Computed values

rhombohedral Sr<sub>2</sub>N (distrontium nitride) (No. 166), (0001) surface plane; r2SCAN+rVV10; surface energy per unit area 0.46 J/m^2
triclinic Hg<sub>8</sub>Zn<sub>3</sub>ReTe<sub>12</sub> (No. 1), (010) surface plane; r2SCAN+rVV10; surface energy per unit area 0.32 J/m^2
Cu3AsS4 (I-42m), (110) surface; r2SCAN; surface energy per unit area 0.38 J/m^2
Ba2PtCu (P63/mmc), (0001) surface; r2SCAN+rVV10; surface energy per unit area 0.26 J/m^2
cubic Gd<sub>3</sub>InO (No. 221), (110) surface plane; r2SCAN; surface energy per unit area 1.23 J/m^2
monoclinic Mg<sub>7</sub>Zn<sub>16</sub>SnS<sub>24</sub> (No. 6), (12-1) surface plane; r2SCAN; surface energy per unit area 0.48 J/m^2
tetragonal Sc<sub>4</sub>Bi<sub>2</sub>O (No. 139), (001) surface plane; r2SCAN; surface energy per unit area 0.52 J/m^2
Hf15RhC8N8 (P1), (10-1) surface; r2SCAN; surface energy per unit area 2.38 J/m^2
rhombohedral FeIn(BO<sub>3</sub>)<sub>2</sub> (No. 148), (10-14) surface plane; r2SCAN+U; surface energy per unit area 0.88 J/m^2
ErRhGe (Pnma), (101) surface; r2SCAN; surface energy per unit area 1.29 J/m^2
antifluorite rubidium(I) oxide, (331) surface plane; r2SCAN; surface energy per unit area 0.26 J/m^2
orthorhombic ordered Ba<sub>0.5</sub>Sr<sub>0.5</sub>Zr<sub>0.0625</sub>Ti<sub>0.9375</sub>O<sub>3</sub> (No. 44), (001) surface plane; r2SCAN; surface energy per unit area 1.06 J/m^2